Computed values

- MgCoZn(101) slab in Imma: r2SCAN meta-GGA γ_surf 1.48 J/m2
- SbSiTe3 in R3m: r2SCAN+rVV10 shear elastic modulus 14 GPa, Young's modulus of elasticity 36 GPa
- KCo4Sb12 in Im-3: r2SCAN meta-GGA rms Fermi velocity 3.26 10⁵ m/s, plasma frequency ωp along a 1.62 eV, plasma frequency ωp along b 1.62 eV, Drude plasma frequency for E ∥ c 1.62 eV
- Mg4Te3S in Pmm2: HSE06 hybrid DFT theoretical minimum direct energy gap 2.72 eV, theoretical Eg (with SOC) 2.54 eV, density ρ 3.47 g/cc, formation energy ΔEcp relative to the most competing phases 37 meV per atom
- Pr3Rh7Pd2(01-12) slab in R-3m: r2SCAN meta-GGA γ_surf 1.74 J/m2
- La2In3Bi3(112) slab in Pmmm: r2SCAN+rVV10 γ_surf 0.67 J/m2
- CaFeOSe in Pnma: r2SCAN, quasi-harmonic to first order r2SCAN-calculated average linear thermal expansivity at T = 300 K 9.1 ×10⁻⁶ K⁻¹, r²SCAN mean coefficient of linear thermal expansion (CLTE) between 300 and 1000 K 10.1 ×10⁻⁶ K⁻¹, r2SCAN-calculated mean Grüneisen constant at 300 K 0.89, (∂P/∂T)_V at 300 K (r2SCAN) 1.73 MPa/K
- Ta2VC3 in C2/m: r2SCAN meta-GGA hyperbolic bandwidth 0.00 eV, metric chroma (C*) 8, CIELAB lightness 72.5, a* value 5, CIE 1976 colour parameter b* 6, plasma energy (minimum over polarisation directions) 3.11 eV
- PrMgGa in P-62m: GGA-PBEsol (remark: 4f moments left out) magnetization M 0.00 μ_B/atom
- CsDyBeTe3 in Cmcm: PBEsol, with the gap widened to HSE06's (remark: 4f levels left out) high-frequency dielectric constant with the band gap corrected to the HSE06 value 5.9, static permittivity εs (HSE06-corrected band gap) 13.3
- C40 TaGe2: GGA-PBEsol compression modulus 166 GPa
- CdGaON in Pca2_1: G₀W₀@r2SCAN (with r2SCAN's spin-orbit coupling added) theoretical minimum direct band gap (G0W0+SOC) 1.86 eV, theoretical ΔEg (direct minus fundamental, SOC-corrected G0W0) 0.00 eV
- Ca3Ti2O7 in Cmc21: Meep, on r2SCAN with the gap of HSE06 WGP ER (λ = 193 nm) 26.5 dB, WGP transmittance at 193 nm 29 %
- LaPaS4 in R-3m: HSE06 hybrid DFT theoretical minimum direct energy gap 2.78 eV
- Ru2Al3 in P-3m1, gap: HSE06: an index that was given by hand (remark: with an index that was given by hand) mask ΔBF between two pitches 8.4 nm, absorber thickness for OD = 3 at λ = 193 nm 69 nm, dense-line contrast of the mask 95.4 %, Re(ñ) of the film at 193 nm 1.40, imaginary refractive index k of the film at 193 nm 1.59
- Na2Sn3O7(001) slab in Pnma: r2SCAN meta-GGA γ_surf 0.74 J/m2